Q: What does PBE+D3(BJ) give for a two-dimensional crystal of rhombohedral MnBiSbTe$_{4}$ (space group R3m) (layer count 1)?
A: The IP is 4.5 eV.

Task: estimate the r2SCAN+rVV10 result for sulfur replacing nitrogen (site 4 of 4) in trigonal SbBN$_{2}$ (space group P3m1) (on 1 of 16 sublattice sites) (remark: doubtful).
Answer: density of states N(E) averaged over approximately E$_{F}$ ± 0.4 eV 0.129 states/eV per atom

Task: estimate the GGA-PBEsol result for a neutral In vacancy (next to 4 P) in In6P5As (space group C222) (24-atom cell) (remark: doubtful).
Answer: total spin magnetic moment of the cell 0.434 μB and largest local spin magnetic moment μ$_{spin}$ 0.039 μB

Task: estimate the GGA-PBE result for CoNiAl2 (space group P4/mmm).
Answer: density of states N(E) averaged over approximately E$_{F}$ ± 0.2 eV 0.547 states/eV per atom and mean Fermi velocity ⟨v$_{F}$⟩ 3.891 10⁵ m/s

Task: estimate the GGA-PBEsol result for trigonal Zr$_{3}$Cu$_{4}$Si$_{2}$ (space group P31m).
Answer: lattice parameter a 6.287 Å and c-axis lattice parameter 3.955 Å

Q: What does GGA-PBEsol give for a trigonal MgZnO$_{2}$(11$\bar{2}$0) slab (space group P3m1) (8.2 Å thin film)?
A: The mean nearest-neighbour distance is 1.921 Å, the film thickness (nucleus to nucleus) is 6.528 Å and the separation of the closest pair of atoms is 1.861 Å.

Task: estimate the GGA-PBEsol result for monoclinic Al$_{4}$P$_{3}$As (space group Cm).
Answer: lowest zone-center optical phonon frequency (negative if imaginary) 86.14 cm⁻¹ and average ε$_{∞}$ 8.628

Q: What does r²SCAN give for a neutral oxygen vacancy (next to 1 Mg, 2 Si and 1 Zn) in orthorhombic MgZnSiO$_{4}$ (space group Imma) (28-atom simulation cell, with respect to the elemental phases)?
A: The formation energy E$_{f}$ is 6.1 eV.

Task: estimate the GGA-PBEsol result for an orthorhombic TiVSi$_{4}$(010) slab (space group Amm2) (6.9 Å thin film).
Answer: mean nearest-neighbour distance 2.440 Å, film thickness (nucleus to nucleus) 5.568 Å and separation of the closest pair of atoms 2.379 Å

Q: What does PET-MAD-S 1.6 (machine-learned potential) give for In2AlP2Sb (space group P-3m1)?
A: The volume is 21 Å^3/atom.

Q: What does BLYP give for the (100) surface of CuGaO2 (space group Pna21) (10.7 Å film)?
A: The EA is 4.6 eV.

Q: What does RPBE give for a tetragonal MgMnGe(100) slab (space group P4/nmm) (9.7 Å thin film)?
A: The workfunction is 4.1 eV.

Task: estimate the r²SCAN result for a tetragonal LiBeP(100) slab (space group P4/nmm) (9.0 Å thin film).
Answer: IP 4.6 eV

Experiment gives bulk NaSbO3 (ilmenite, R-3) a band gap of 3.6 eV.
Task: estimate the PBE+D3(BJ) result for the (10-11) surface of ilmenite NaSbO3 (space group R-3) (9.0 Å film).
Answer: calculated VBM–CBM gap 1.8 eV

Q: What does GGA-PBEsol give for HfZrC2 (space group P4/nmm)?
A: The lattice parameter a is 3.280 Å and the c-axis lattice parameter is 9.276 Å.

Task: estimate the GGA-PBE result for orthorhombic Sr$_{2}$Pt$_{2}$Cd (space group Immm).
Answer: density of states N(E) averaged over approximately E$_{F}$ ± 0.2 eV 0.440 states/eV per atom